DFT results

Crystal & Space group & Theory & Result & expt. \\
\hline
W8Ge & R-3 & r2SCAN meta-GGA & mass density 18.13 g/cc; energy relative to competing phases 121 meV atom⁻¹; cohesive energy 7.39 eV atom⁻¹; total density of states (TDOS) at E$_F$ 0.51 per eV per atom & - \\
B2 YRh & Pm-3m & r2SCAN meta-GGA & mass density 7.99 g/cc; energy relative to competing phases -81 meV atom⁻¹; cohesive energy 5.65 eV atom⁻¹; total density of states (TDOS) at E$_F$ 0.44 per eV per atom & - \\
tetragonal strontium titanium oxide & I4/mcm & DFT (PBEsol) & mass density 5.18 g/cc; energy relative to competing phases -46 meV atom⁻¹ & SrTiO3 (Pm-3m): density 5.13 g/cm³ (specific gravity) \\
Pt$_3$Ge$_2$ & Cmcm & r2SCAN meta-GGA & mass density 14.99 g/cc; energy relative to competing phases 10 meV atom⁻¹; cohesive energy 5.40 eV atom⁻¹; total density of states (TDOS) at E$_F$ 0.36 per eV per atom & - \\
Ta$_8$Ge & R$\bar{3}$ & r2SCAN meta-GGA & mass density 15.80 g/cc; cohesive energy 7.54 eV atom⁻¹; total density of states (TDOS) at E$_F$ 1.043 per eV per atom & - \\
Fe$_2$LaBaO$_5$ & P4/mmm & r2SCAN meta-GGA & mass density 6.36 g/cc; energy relative to competing phases 48 meV atom⁻¹; cohesive energy 5.79 eV atom⁻¹ & - \\
Ta2V3Ge & P63/mmc & r2SCAN meta-GGA & mass density 10.90 g/cc; energy relative to competing phases 18 meV atom⁻¹; cohesive energy 5.92 eV atom⁻¹; total density of states (TDOS) at E$_F$ 1.14 per eV per atom & - \\
SnZnHgO$_4$ & P4$_1$22 & r2SCAN meta-GGA & mass density 8.10 g/cc; energy relative to competing phases 44 meV atom⁻¹; cohesive energy 3.67 eV atom⁻¹ & - \\